r2SCAN+rVV10 gives vacancy-compensated Be-doped Pca2₁ HfO₂, Be on 6.25% of cation sites and vacancies on 3.12% of O sites (zero stress, one Hf₃₀Be₂O₆₂ SQS supercell, coherent switching, oxygen moving across the cation planes, Pbcm pathway) a cell volume per cation at the saddle point of 32.33 Å3 and a calculated energy band gap (at the transition state) of 4.0 eV.
r2SCAN+rVV10 gives vacancy-compensated La-doped Pca2₁ HfO₂, La on 6.25% of cation sites and vacancies on 1.56% of O sites ((001) growth plane, +1% biaxial strain, disorder represented by a single quasi-random Hf₃₀La₂O₆₃ supercell) a volume per cation site of 34.26 Å3, a mean polar off-site displacement of the anion sublattice from fluorite of 0.267 Å and an average biaxial film stress σf (compressive negative) of 4.2 GPa.